Simulation summary

Ti₅Ga₄ [P6₃/mcm], face: (0 0 1) by a learned potential, on slabs that it relaxed and DFT didn't -> Wulff-averaged surface energy from slabs optimized by a machine learning interatomic potential without DFT relaxation 2.00 J m⁻², Wulff area fraction of the main facet family from slabs relaxed with a machine-learning potential but not with DFT 33 %, Wulff shape flatness (MLIP-relaxed slabs, no DFT relaxation) 1.05, elongation of the equilibrium crystal shape from slabs relaxed with a machine-learned potential rather than DFT 1, ECS sphericity from MLFF-relaxed slabs without DFT relaxation 0.97, Wulff area fraction of {001} from slabs relaxed with a machine-learned potential and not with DFT 0.00 %
bixbyite Y₂O₃ by a learned potential, on slabs that it relaxed and DFT didn't -> Wulff-averaged surface energy from slabs optimized by a machine learning interatomic potential without DFT relaxation 1.20 J m⁻², Wulff area fraction of the main facet family from slabs relaxed with a machine-learning potential but not with DFT 100 %, Wulff shape flatness (MLIP-relaxed slabs, no DFT relaxation) 1, elongation of the equilibrium crystal shape from slabs relaxed with a machine-learned potential rather than DFT 1, ECS sphericity from MLFF-relaxed slabs without DFT relaxation 0.85
Zr₃C₂Te [P3̄m1] by a learned potential, on slabs that it relaxed and DFT didn't -> Wulff-averaged surface energy from slabs optimized by a machine learning interatomic potential without DFT relaxation 1.34 J m⁻², Wulff area fraction of the main facet family from slabs relaxed with a machine-learning potential but not with DFT 58 %, Wulff shape flatness (MLIP-relaxed slabs, no DFT relaxation) 1.73, elongation of the equilibrium crystal shape from slabs relaxed with a machine-learned potential rather than DFT 1, ECS sphericity from MLFF-relaxed slabs without DFT relaxation 0.83
K₂MgSnSe₂S₂ [P4̄2₁m] by a learned potential, on slabs that it relaxed and DFT didn't -> Wulff-averaged surface energy from slabs optimized by a machine learning interatomic potential without DFT relaxation 0.38 J m⁻², Wulff area fraction of the main facet family from slabs relaxed with a machine-learning potential but not with DFT 47 %, Wulff shape flatness (MLIP-relaxed slabs, no DFT relaxation) 1, elongation of the equilibrium crystal shape from slabs relaxed with a machine-learned potential rather than DFT 2.02, ECS sphericity from MLFF-relaxed slabs without DFT relaxation 0.87
YCF [C2/m] by a learned potential, on slabs that it relaxed and DFT didn't -> Wulff-averaged surface energy from slabs optimized by a machine learning interatomic potential without DFT relaxation 0.83 J m⁻², Wulff area fraction of the main facet family from slabs relaxed with a machine-learning potential but not with DFT 43 %, Wulff shape flatness (MLIP-relaxed slabs, no DFT relaxation) 1.85, elongation of the equilibrium crystal shape from slabs relaxed with a machine-learned potential rather than DFT 1.12, ECS sphericity from MLFF-relaxed slabs without DFT relaxation 0.83
Ba₃SiO [C2/c] by a learned potential, on slabs that it relaxed and DFT didn't -> Wulff-averaged surface energy from slabs optimized by a machine learning interatomic potential without DFT relaxation 0.44 J m⁻², Wulff area fraction of the main facet family from slabs relaxed with a machine-learning potential but not with DFT 30 %, Wulff shape flatness (MLIP-relaxed slabs, no DFT relaxation) 1.17, elongation of the equilibrium crystal shape from slabs relaxed with a machine-learned potential rather than DFT 1.06, ECS sphericity from MLFF-relaxed slabs without DFT relaxation 0.93
Mo₅O₁₂ [Ia3̄d] by a learned potential, on slabs that it relaxed and DFT didn't -> Wulff-averaged surface energy from slabs optimized by a machine learning interatomic potential without DFT relaxation 0.82 J m⁻², Wulff area fraction of the main facet family from slabs relaxed with a machine-learning potential but not with DFT 65 %, Wulff shape flatness (MLIP-relaxed slabs, no DFT relaxation) 1, elongation of the equilibrium crystal shape from slabs relaxed with a machine-learned potential rather than DFT 1, ECS sphericity from MLFF-relaxed slabs without DFT relaxation 0.98
Ca₄IrSn₁₂ [Im3̄m], face: (1 0 0) by a learned potential, on slabs that it relaxed and DFT didn't -> Wulff-averaged surface energy from slabs optimized by a machine learning interatomic potential without DFT relaxation 0.63 J m⁻², Wulff area fraction of the main facet family from slabs relaxed with a machine-learning potential but not with DFT 45 %, Wulff shape flatness (MLIP-relaxed slabs, no DFT relaxation) 1, elongation of the equilibrium crystal shape from slabs relaxed with a machine-learned potential rather than DFT 1, ECS sphericity from MLFF-relaxed slabs without DFT relaxation 0.98, Wulff area fraction of {100} from slabs relaxed with a machine-learned potential and not with DFT 20 %
Cs₂Cu₂HgSeS₂ [Cmcm] by a learned potential, on slabs that it relaxed and DFT didn't -> Wulff-averaged surface energy from slabs optimized by a machine learning interatomic potential without DFT relaxation 0.21 J m⁻², Wulff area fraction of the main facet family from slabs relaxed with a machine-learning potential but not with DFT 35 %, Wulff shape flatness (MLIP-relaxed slabs, no DFT relaxation) 1.02, elongation of the equilibrium crystal shape from slabs relaxed with a machine-learned potential rather than DFT 1.29, ECS sphericity from MLFF-relaxed slabs without DFT relaxation 0.92
WC-type RuB, face: (0 0 1) by a learned potential, on slabs that it relaxed and DFT didn't -> Wulff-averaged surface energy from slabs optimized by a machine learning interatomic potential without DFT relaxation 3.54 J m⁻², Wulff area fraction of the main facet family from slabs relaxed with a machine-learning potential but not with DFT 23 %, Wulff shape flatness (MLIP-relaxed slabs, no DFT relaxation) 1, elongation of the equilibrium crystal shape from slabs relaxed with a machine-learned potential rather than DFT 1.14, ECS sphericity from MLFF-relaxed slabs without DFT relaxation 0.97, Wulff area fraction of {001} from slabs relaxed with a machine-learned potential and not with DFT 0.00 %
RbCuTe [P4/nmm] by a learned potential, on slabs that it relaxed and DFT didn't -> Wulff-averaged surface energy from slabs optimized by a machine learning interatomic potential without DFT relaxation 0.21 J m⁻², Wulff area fraction of the main facet family from slabs relaxed with a machine-learning potential but not with DFT 58 %, Wulff shape flatness (MLIP-relaxed slabs, no DFT relaxation) 1.53, elongation of the equilibrium crystal shape from slabs relaxed with a machine-learned potential rather than DFT 1, ECS sphericity from MLFF-relaxed slabs without DFT relaxation 0.87
bixbyite-type Al₂O₃, face: (1 1 0) by a learned potential, on slabs that it relaxed and DFT didn't -> Wulff-averaged surface energy from slabs optimized by a machine learning interatomic potential without DFT relaxation 1.36 J m⁻², Wulff area fraction of the main facet family from slabs relaxed with a machine-learning potential but not with DFT 100 %, Wulff shape flatness (MLIP-relaxed slabs, no DFT relaxation) 1, elongation of the equilibrium crystal shape from slabs relaxed with a machine-learned potential rather than DFT 1, ECS sphericity from MLFF-relaxed slabs without DFT relaxation 0.85, Wulff area fraction of {110} from slabs relaxed with a machine-learned potential and not with DFT 0.00 %
CsHf₂GeTe₂ [P6₃/mmc], face: (0 0 1) by a learned potential, on slabs that it relaxed and DFT didn't -> Wulff-averaged surface energy from slabs optimized by a machine learning interatomic potential without DFT relaxation 0.63 J m⁻², Wulff area fraction of the main facet family from slabs relaxed with a machine-learning potential but not with DFT 51 %, Wulff shape flatness (MLIP-relaxed slabs, no DFT relaxation) 1.53, elongation of the equilibrium crystal shape from slabs relaxed with a machine-learned potential rather than DFT 1, ECS sphericity from MLFF-relaxed slabs without DFT relaxation 0.88, Wulff area fraction of {001} from slabs relaxed with a machine-learned potential and not with DFT 40 %
KNiO₂ [C2/m] by a learned potential, on slabs that it relaxed and DFT didn't -> Wulff-averaged surface energy from slabs optimized by a machine learning interatomic potential without DFT relaxation 0.42 J m⁻², Wulff area fraction of the main facet family from slabs relaxed with a machine-learning potential but not with DFT 63 %, Wulff shape flatness (MLIP-relaxed slabs, no DFT relaxation) 1.78, elongation of the equilibrium crystal shape from slabs relaxed with a machine-learned potential rather than DFT 2.47, ECS sphericity from MLFF-relaxed slabs without DFT relaxation 0.75
KVTeO5 [P21/c] by a learned potential, on slabs that it relaxed and DFT didn't -> Wulff-averaged surface energy from slabs optimized by a machine learning interatomic potential without DFT relaxation 0.42 J m⁻², Wulff area fraction of the main facet family from slabs relaxed with a machine-learning potential but not with DFT 27 %, Wulff shape flatness (MLIP-relaxed slabs, no DFT relaxation) 1.06, elongation of the equilibrium crystal shape from slabs relaxed with a machine-learned potential rather than DFT 1.29, ECS sphericity from MLFF-relaxed slabs without DFT relaxation 0.90
Sr₃AlO₄F [I4/mcm], face: (0 0 1) by a learned potential, on slabs that it relaxed and DFT didn't -> Wulff-averaged surface energy from slabs optimized by a machine learning interatomic potential without DFT relaxation 1.03 J m⁻², Wulff area fraction of the main facet family from slabs relaxed with a machine-learning potential but not with DFT 66 %, Wulff shape flatness (MLIP-relaxed slabs, no DFT relaxation) 1, elongation of the equilibrium crystal shape from slabs relaxed with a machine-learned potential rather than DFT 1.19, ECS sphericity from MLFF-relaxed slabs without DFT relaxation 0.91, Wulff area fraction of {001} from slabs relaxed with a machine-learned potential and not with DFT 0.00 %